DFT results

Ga2MgTe4 (I-42m), (101)-oriented surface, film thickness 5.4 Å
functional: DFT (PBEsol)
IP: 5.44 eV

Zr4RhGe (I422)
functional: r²SCAN+SOC
DOS near EF (about ±0.2 eV): 0.919 states/eV per atom

YLaP2 (R-3m), selenium at the phosphorus position (SeP), 12.5% Se-doped
functional: DFT (PBEsol)
DOS near EF (about ±0.4 eV): 0.167 states/eV per atom

Al2Mo5W (P-4m2), titanium at the tungsten position (TiW), 1/4 substitution
functional: DFT-LDA
remark: doubtful: it includes the strain energy of another functional's geometry
ΔE_sub: -0.64 eV

Pt3VTe8 (P-3m1), bismuth at the platinum position (Bi_Pt) (site 2 of 2), 1/9 substitution
functional: PBEsol+DMFT
largest long-lived d-shell local moment in the paramagnetic state: 2.420 Bohr magnetons
largest instantaneous d-shell magnetic moment: 2.772 Bohr magnetons

YFe2Ge2 (I4/mmm)
functional: r2SCAN meta-GGA
net spin moment: 0.91 μ_B/atom

Sc3As2S (Immm), (010)-oriented surface, film thickness 10.7 Å
functional: r²SCAN+rVV10
work function Φ: 3.51 eV

TiNbGaC (P63mc)
functional: HSE06 hybrid DFT
incompressibility: 180 GPa